First-principles data

| formula | space group | case | theory | remark | diffusion activation energy at constant vacancy concentration [eV] |
|---|---|---|---|---|---|
| CuAl2 | I4/mcm | Zr migration by the vacancy mechanism, on Al's site, paired with a vacancy of Al | RPBE on r2SCAN geometries | the same calculation in r2SCAN missed its lab check; an upper bound | 0.70 |